Computed values

According to HSE06, the point defect In(Te)⁰ in tetragonal AgIn3Sb2Te2 in P-4m2, no. 115 (32-site supercell, all Δμ = 0 relative to the elemental phases) (remark: doubtful: it includes the strain energy of another functional's geometry) has a defect formation enthalpy ΔH_f of 2.3 eV.
According to SevenNet-l3i5 (machine-learned potential), a neutral F interstitial in Rb2TeO4 in I4/mmm (35-atom cell, from the pure elements) has a defect formation enthalpy ΔH_f of -0.8 eV.
At the SCAN+rVV10 level, the point defect v(Ba)⁰ (site 1 of 2) in monoclinic barium strontium calcium oxide (Ba2SrCaO4) in P2/m, no. 10 (32-site supercell, all Δμ = 0 relative to the elemental phases) (remark: doubtful: it includes the strain energy of another functional's geometry) shows a defect formation enthalpy ΔH_f of 6.7 eV.
At the r2SCAN level, a neutral S vacancy in Sr4SSe3 in P2/c (32-atom cell, from the pure elements) shows a defect formation enthalpy ΔH_f of 5.4 eV.
At the r2SCAN level, the point defect Cu(Ge)⁰ (4-fold site) in tetragonal calcium platinum copper germanide (Ca2Pt4CuGe3) in P-4m2, no. 115 (30-site supercell, all Δμ = 0 relative to the elemental phases) shows a defect formation enthalpy ΔH_f of 0.9 eV.
According to r2SCAN, a neutral La vacancy (next to 3 P and 3 Te) in La8P3NTe4 in R-3m (32-atom cell, from the pure elements) has a defect formation enthalpy ΔH_f of 3.8 eV.
At the r2SCAN level, a neutral Si vacancy in BaNi2Si in P63/mmc (32-atom cell, from the pure elements) shows a defect formation enthalpy ΔH_f of 3.6 eV.
According to SevenNet-l3i5 (machine-learned potential), the point defect Sc(i)⁰ in tetragonal intermetallic Sc5In2Al in I4/mmm, no. 139 (32-site supercell, all Δμ = 0 relative to the elemental phases) has a defect formation enthalpy ΔH_f of 1.4 eV.
According to PET-OMat-S (machine-learned potential), a neutral Ga vacancy (site 1 of 2) in Mg3Ga2Si3N8 in P-4 (32-atom cell, from the pure elements) has a defect formation enthalpy ΔH_f of 7.3 eV.
At the MACE-MPA-0 (machine-learned potential) level, the point defect Co(Al)⁰ in tetragonal intermetallic MnCo2Al in P4/mmm, no. 123 (32-site supercell, all Δμ = 0 relative to the elemental phases) shows a defect formation enthalpy ΔH_f of 1.7 eV.
According to PBEsol, a neutral Ca vacancy in CaHf3N4 in P63/mmc (48-atom cell, from the pure elements) has a defect formation enthalpy ΔH_f of 2.4 eV.
At the HSE06 level, the point defect Cr(W)⁰ (site 2 of 3) in trigonal W3CrCN3 in P3m1, no. 156 (32-site supercell, all Δμ = 0 relative to the elemental phases) (remark: doubtful: it includes the strain energy of another functional's geometry) shows a defect formation enthalpy ΔH_f of 0.9 eV.
According to LDA, a neutral Sb vacancy (site 5 of 6) in a sheet of Sb6S4Se2Te3 (30-atom cell, from the pure elements) (remark: doubtful: it includes the strain energy of another functional's geometry) has a defect formation enthalpy ΔH_f of 1.7 eV.
At the PBEsol level, the point defect v(Li)⁰ in tetragonal cesium lithium iodide (CsLiI2) in P4/nmm, no. 129 (64-site supercell, all Δμ = 0 relative to the elemental phases) shows a defect formation enthalpy ΔH_f of 3.0 eV.
At the r2SCAN level, the point defect v(Hf)⁰ (14-fold site) in orthorhombic hafnium indium nitride (Hf3InN) in Cmcm, no. 63 (30-site supercell, all Δμ = 0 relative to the elemental phases) shows a defect formation enthalpy ΔH_f of 2.5 eV.
According to PBEsol, the point defect N(C)⁰ in monoclinic Hf2Nb2CN3 in P2/m, no. 10 (32-site supercell, all Δμ = 0 relative to the elemental phases) has a defect formation enthalpy ΔH_f of -1.8 eV.